DFT results

Ag3BiTe4 [Pmn21], (010) surface, 15.5 Å film
functional: r²SCAN
mean distance to the closest neighbouring atom: 2.766 angstrom
film thickness measured between the outermost atomic centers: 14.25 angstrom
minimum interatomic distance: 2.665 angstrom

W2Nb(010) [No. 65], 13.5 Å film
functional: r²SCAN
mean distance to the closest neighbouring atom: 2.724 angstrom
film thickness measured between the outermost atomic centers: 11.30 angstrom
minimum interatomic distance: 2.657 angstrom